AlB2-type zirconium boride, (10-11) surface, 8.6 Å film
functional: HSE06 hybrid DFT
calculated band gap: 0.00 eV

Sr3CaZn2 intermetallic in P4mm
functional: SOGGA
calculated band gap: 0.00 eV

Ba2LuWO6 (barium lutetium tungsten oxide) in Fm-3m
functional: r2SCAN meta-GGA
calculated band gap: 0.00 eV

AgAuC2N2S2 in Cc
functional: OFR2
calculated band gap: 2.42 eV

Ru2Rh2NiAl5 in P4mm, (110) surface, 6.3 Å film
functional: HSE06 hybrid DFT
calculated band gap: 0.00 eV

Fe7Ni2 intermetallic, (0001) thin film, about 7 Å thick ({111} on the underlying cubic axes), with Co for the outermost Fe
functional: HSE06 hybrid DFT
calculated band gap: 0.00 eV

ScSbS in P4/nmm
functional: r2SCAN-L
calculated band gap: 0.00 eV

Y4Co2NiGa intermetallic in Pmm2
functional: r2SCAN meta-GGA
calculated band gap: 0.00 eV

PtNi2Cu3 intermetallic in P3m1, (11-20) surface, 5.2 Å film
functional: HSE06 hybrid DFT
calculated band gap: 0.00 eV

YAgCuIn intermetallic in F-43m, (110) surface, 9.5 Å film
functional: HSE06 hybrid DFT
calculated band gap: 0.00 eV

Y3N2 (yttrium nitride) in R-3m, (11-20) surface, 5.2 Å film
functional: r2SCAN+SOC
calculated band gap: 0.00 eV

K2MnH6 (potassium manganese hydride) in Fm-3m
functional: HSE06 hybrid DFT
calculated band gap: 4.32 eV